Computed values

1. Ca2GeSe4 [Pnma, No. 62]: r2SCAN+rVV10 theoretical density 3.89 g/cc, energy above the convex hull of competing phases 20 meV/atom, cohesive energy (E_coh) 4.20 eV/atom
2. PaGe [Fm-3m]: DFT-r2SCAN theoretical density 10.14 g/cc, energy above the convex hull of competing phases 22 meV/atom, cohesive energy (E_coh) 5.65 eV/atom, N(EF) 1.41 per eV per atom
3. Ba2NiH4 [Pnma]: r2SCAN+rVV10 theoretical density 5.21 g/cc, energy above the convex hull of competing phases -4 meV/atom, cohesive energy (E_coh) 3.24 eV/atom
4. Sr3Sn2Se5 [C2/m, No. 12]: r2SCAN+rVV10 theoretical density 5.09 g/cc, energy above the convex hull of competing phases 40 meV/atom, cohesive energy (E_coh) 4.21 eV/atom
5. TiFeSn [F-43m, No. 216]: DFT-r2SCAN theoretical density 6.56 g/cc, energy above the convex hull of competing phases 136 meV/atom, cohesive energy (E_coh) 4.29 eV/atom, N(EF) 0.47 per eV per atom
6. ordered Cd0.125Zn0.875P2 [C2, No. 5]: r2SCAN+rVV10 theoretical density 3.71 g/cc, energy above the convex hull of competing phases 4 meV/atom, cohesive energy (E_coh) 3.20 eV/atom
7. InTaN2 [Pna21, No. 33]: DFT-r2SCAN theoretical density 6.35 g/cc, energy above the convex hull of competing phases 234 meV/atom, cohesive energy (E_coh) 5.59 eV/atom
8. IrSbPS4Cl3 [P-1, No. 2]: r2SCAN+rVV10 theoretical density 3.77 g/cc, cohesive energy (E_coh) 3.64 eV/atom
9. ZrS2 [Fd-3m, No. 227]: r2SCAN+rVV10 theoretical density 3.68 g/cc, energy above the convex hull of competing phases 10 meV/atom, cohesive energy (E_coh) 5.83 eV/atom; vs experiment: ZrS2 (P-3m1): cohesive energy 5.98 eV per atom (heats of formation); ZrS2 (phase not stated): density 3.87 g/cm³ (hexagonal)
10. LaCo3Ga4 [P4/mmm, No. 123]: DFT-r2SCAN theoretical density 7.51 g/cc, energy above the convex hull of competing phases 189 meV/atom, cohesive energy (E_coh) 3.90 eV/atom, N(EF) 0.52 per eV per atom
11. Na7Mg8CdOF23 [P1, No. 1]: r2SCAN+rVV10 theoretical density 3.47 g/cc, energy above the convex hull of competing phases 30 meV/atom, cohesive energy (E_coh) 4.61 eV/atom
12. Pt3Ag [R-3m, No. 166]: DFT-r2SCAN theoretical density 18.39 g/cc, energy above the convex hull of competing phases 28 meV/atom, cohesive energy (E_coh) 4.99 eV/atom, N(EF) 1.01 per eV per atom
13. TlVO3 [P21/c, No. 14]: DFT-r2SCAN theoretical density 6.04 g/cc, cohesive energy (E_coh) 5.16 eV/atom; vs experiment: TlVO3 (Pbcm): density 6.09 g/cm³ (290 K)
14. SC16 GaAs [Pa-3, No. 205]: DFT-r2SCAN theoretical density 5.70 g/cc, energy above the convex hull of competing phases 164 meV/atom, cohesive energy (E_coh) 3.14 eV/atom, N(EF) 0.00 per eV per atom; vs experiment: GaAs (F-43m): density 5.32 g/cm³ (semi-insulating); GaAs (zincblende, F-43m): cohesive energy 3.3 eV per atom
15. LaRu2ZnP [P4/nmm, No. 129]: DFT-r2SCAN theoretical density 8.39 g/cc, energy above the convex hull of competing phases 18 meV/atom, cohesive energy (E_coh) 5.03 eV/atom, N(EF) 0.30 per eV per atom
16. Mn5Fe2 [C2/m, No. 12]: DFT-r2SCAN theoretical density 6.87 g/cc, cohesive energy (E_coh) 3.56 eV/atom, N(EF) 0.448 per eV per atom
17. BiNiO3 [R3]: r2SCAN+U theoretical density 8.51 g/cc, energy above the convex hull of competing phases 37 meV/atom
18. ZnUO4 [Imma, No. 74]: DFT-r2SCAN theoretical density 8.21 g/cc, energy above the convex hull of competing phases -9 meV/atom, cohesive energy (E_coh) 5.76 eV/atom
19. Mo6Ni16Si7 [Fm-3m]: DFT-r2SCAN theoretical density 8.45 g/cc, energy above the convex hull of competing phases 13 meV/atom, cohesive energy (E_coh) 5.28 eV/atom, N(EF) 0.78 per eV per atom
20. Ra4RuO6 [I4/mmm]: DFT-r2SCAN theoretical density 8.78 g/cc, energy above the convex hull of competing phases 8 meV/atom, cohesive energy (E_coh) 4.95 eV/atom, N(EF) 0.21 per eV per atom
21. Cu2NiTi3O8 [P4332]: r2SCAN+U theoretical density 5.07 g/cc, energy above the convex hull of competing phases 64 meV/atom
22. CaLa3Sb4S12 [P1, No. 1]: DFT-r2SCAN theoretical density 4.42 g/cc, energy above the convex hull of competing phases 74 meV/atom, cohesive energy (E_coh) 4.25 eV/atom, N(EF) 0.29 per eV per atom
23. BiS2 [C2/m]: r2SCAN+rVV10 theoretical density 6.27 g/cc, energy above the convex hull of competing phases 35 meV/atom, cohesive energy (E_coh) 3.24 eV/atom
24. MgSb2O6 [P-31m, No. 162]: DFT-r2SCAN theoretical density 5.75 g/cc, energy above the convex hull of competing phases 72 meV/atom, cohesive energy (E_coh) 4.53 eV/atom; vs experiment: MgSb2O6 (bystromite, P42/mnm): density 5.7 g/cm³ (natural mineral)